Simulation summary

rock-salt TiC in Fm-3m, N substituting for C, 1 in 16 by PBEsol -> lattice constant a 4.294 Å, mean distance from the doped site to its 6 nearest neighbours 2.144 Å, change in volume per atom -0.403 %
triclinic Bi2MnSe2Te2 in P1 by rVV10 -> lattice constant a 4.250 Å, lattice constant b 4.257 Å, lattice constant c 13.54 Å
rutile IrO2 by PBE -> lattice constant a 4.540 Å, lattice constant c 3.189 Å [experiment: a = 4.49, c = 3.14 Å (rutile)]
orthorhombic Zn4SSeTe2 in Amm2 by PBE -> lattice constant a 4.171 Å, lattice constant b 8.343 Å, lattice constant c 11.74 Å
InAlAsSb in R3m by PBEsol -> lattice constant a 4.305 Å, lattice constant c 21.34 Å
NbCrP in Pnma, Zr substituting for Nb, 25% Zr by PBE (remark: doubtful: the cell's symmetry or starting geometry may have kept it from a lower structure) -> lattice constant a 6.304 Å, lattice constant b 3.565 Å, lattice constant c 7.434 Å, change in volume per atom 2.148 %
hexagonal intermetallic In7Bi in P-6m2 by PBEsol -> lattice constant a 6.648 Å, lattice constant c 5.545 Å
rock-salt InN by PBEsol -> lattice constant a 4.641 Å, density 8.561 g/cm³, mean distance to the nearest neighbour 2.320 Å, mean distance from In to its 6 nearest neighbours 2.320 Å [experiment: InN (wurtzite, P63mc): density 6810 kg/m³ (300 K)]